Calculated properties

[harmonic transition-state theory on optB88-vdW//rev-vdW-DF2] HCOOH* → HCO* + OH* on CO/Ru(10-15) (CO precoverage = 8.9 nm⁻²), slab cell with a surface area of 1.35 nm² (remark: the same calculation in rev-vdW-DF2 missed its lab check on clean surfaces' barriers; the barrier may be too high, as the path starts above the reactants' lowest state; the layer rearranges into a higher form than its reference, and a lower one may exist; the search may have missed a lower arrangement of the layer; any barrier to entering the layer is left out): log10 γ (reaction probability per gas-phase collision with the surface, no blocking by the layer, 300 °C) = -7.0
[r2SCAN ΔSCF on HSE06 geometries] amorphous Al2O3 on amorphous In3GaZn2O8, In atom (bonded to 5 O at 2.20 to 2.46 Å and 1 Al at 2.89 Å; 1.8 Å from the defect's centre; 1.0 Å into the amorphous In3GaZn2O8 from the interface) at an O vacancy (charge 0; 0.6 Å into the amorphous In3GaZn2O8 from the interface) in a stack (remark: atoms' shifts narrowly missed their lab check; one small model of the interface): In 3d XPS peak shift toward higher binding energy from the average position inside the amorphous In3GaZn2O8 before the defect is introduced = -0.20 eV
[HSE06] indium atom replacing selenium in a free-standing 1T-PtSe2 monolayer (remark: depends on the cell's size; a hybrid suits the metal reservoir poorly; not checked against measurements): E_f (q = 0) vs. solid In and solid Se = 1.68 eV
[RPBE on r2SCAN geometries] tantalum heminitride [P-31m, #162], Ge diffusion by exchange with a vacancy, substitutional on the Ta site, paired with a Ta vacancy, chemical potentials limited by the elemental phases or spontaneous vacancy formation, competing compounds neglected (remark: the same calculation in r2SCAN missed its lab check; diffusion in real samples may be far faster): Q with thermal equilibrium vacancies (Ta-rich limit) = 4.85 eV, Q with thermal equilibrium vacancies (N-rich limit) = 3.68 eV
[HSE06 on r2SCAN+rVV10 geometries] polar orthorhombic (Pca21) Hf0.5Zr0.5O2 with Ba on 3.12% of the cation sites and compensating vacancies on 1.56% of the O sites, clamped to the polar phase's (111) plane at -2% biaxial strain, in its own lowest orientation, one quasi-random Zr16Hf15BaO63 cell (remark: not checked against measurements): energy relative to the polar orthorhombic Pca2_1 film = 0.0 meV per formula unit
[ωB97M-V//ωB97X-D3(BJ)] gaseous VCl3(NiPr2)⁻, anion of: trichloro(diisopropylamido)vanadium: lowest-energy spin multiplicity = 3
[r2SCAN+rVV10] β-Si3N4(0001) with NH2 and NH coverages of 6.0 and 6.0 nm⁻², band of the scissor of NH2 bonded to Si (7 modes per cell) at the reacting site before the step N-H* + HfI4 → N-HfI3* + HI, 1.5 nm² per periodic cell (remark: such values missed their lab check in r2SCAN+rVV10): intensity-weighted ⟨ν̃_harm⟩ = 1536 cm⁻¹, ν̃_harm with H replaced by ²H = 1155 cm⁻¹
[r²SCAN] InAlP2 (P-4m2) with Mg on 3.12% of the Al sites (3.4×10²⁰ cm⁻³), ordered alloy, periodic array of neutral dopants, at the undoped r2SCAN lattice, no spin-orbit coupling (remark: the same calculation in HSE06 missed its lab check): computed change in Eg with doping (host-like valence edge to host-like conduction edge) = -0.011 eV
[binary-encounter-Bethe (BEB) theory on G0W0 levels//ωB97X-D3(BJ)] gaseous Zn(NiPr2), name: (diisopropylamido)zinc (remark: this method missed its lab check): maximum total EI cross section = 23.3 Å²
[GGA-PBEsol] fully passivated Ge(100)-2×1 with one OH on each dimer atom along one side of the row and one H on each along the other, band of the Ge-O stretch of OH bonded to Ge (4 modes per cell) at the reacting site before the step O-H* + SiMe3(NMe2) → O-SiMe3* + HNMe2, 1.3 nm² per periodic cell: mean bond distance of the stretching bonds = 1.812 Å
[ωB97M-V/SMD//B3LYP-D4] the first intermediate in the aqueous cleavage of the Ge-Si bond of Ge(OH)2-Si on an edge of a ten-atom cage cut from silicon and capped with H, as on a (100) face, with Si elsewhere (a cluster model of SiGe) by F⁻, 3 further explicit waters, etchant at 1 mol/L, associative path; at this point: adduct: WBI of the Ge–Si bond to the leaving group = 0.92, q_IAO(central Ge) = 0.93 e, IAO charge q(Si) of the leaving atom = 0.04 e, Wiberg bond index of the newly formed Ge–F bond = 0.27
[harmonic transition-state theory on r2SCAN+rVV10//rev-vdW-DF2] SiH2Cl2* dissociation into SiH2Cl* and Cl* on Si-terminated NbSi2(10-12) with 16.3 preadsorbed F atoms per nm², slab cell with a surface area of 1.53 nm² (remark: the same calculation in rev-vdW-DF2 missed its lab check on clean surfaces' barriers; the surface itself rearranges; the layer rearranges into a lower form than its reference; it may split as it lands; the layer has a lower arrangement that the search missed; the barrier may be far too high, as the path may not begin at the reactant's lowest pose; counts from the reactant's rearranged layer; the top may be too high, as its layer is in a higher form than the reactant's; may include a further rebuilding of the surface): log10(kf/s⁻¹) at 200 °C = -50.9, log10(kf/s⁻¹) at 300 °C = -39.9, log10(kf/s⁻¹) at 400 °C = -32.1